Simulation summary

At the GGA-PBEsol level, Fe2PtNi (No. 47) shows a DOS within ~0.2 eV of EF of 0.632 states/eV per atom, a mean carrier speed at the Fermi energy of 4.049 10⁵ m/s, a spin polarization around the Fermi energy of -41.63 %, a G_VRH of 99.26 GPa, a Hill-averaged Young's modulus of 259.1 GPa and a maximum local spin moment of 2.691 μB.
According to PBE+D3(BJ), ordered In0.75Ga0.25Se0.5S0.5 (No. 156) has a calculated energy gap of 0.54 eV.